Computed values

- orthorhombic AgRb2Se4Ta (Fddd): r²SCAN+rVV10 bulk modulus K 19 GPa
- rhombohedral CO2 (R-3m): r²SCAN+rVV10 bulk modulus K 11 GPa [lab value: CO2 (Pa-3): bulk modulus = 6.35 GPa (150 K, adiabatic)]
- RbB2AsO6 (R-3): r2SCAN bulk modulus K 74 GPa
- rhombohedral BLu3N (R-3m): r2SCAN bulk modulus K 101 GPa
- Ca3BeAl6O13 (R3m): r2SCAN bulk modulus K 103 GPa
- sulvanite-type Cu3Se4Ta: r2SCAN bulk modulus K 38 GPa
- hexagonal C6HfSn (P6_3mc): r2SCAN bulk modulus K 28 GPa
- tetragonal AsO5Ta (P4/n): r2SCAN bulk modulus K 76 GPa
- rhombohedral Cu3Mg2O6Sb (R-3c): r²SCAN+rVV10 bulk modulus K 134 GPa
- orthorhombic LaScTe6 (Pmmn): r²SCAN+rVV10 bulk modulus K 44 GPa
- Al7B18 (P6/mmm): r2SCAN bulk modulus K 186 GPa
- orthorhombic IrOsSi2Ta2 (Pmc2_1): r2SCAN bulk modulus K 280 GPa
- cubic Fe17Si8Ti7 (Fm-3m): r2SCAN bulk modulus K 251 GPa
- tetragonal Hg2S4Sn (I-42m): r²SCAN+rVV10 bulk modulus K 32 GPa
- tetragonal MgP2Si5 (P-4m2): r²SCAN+rVV10 bulk modulus K 88 GPa
- orthorhombic BiSbTh (Pnma): r²SCAN+rVV10 bulk modulus K 76 GPa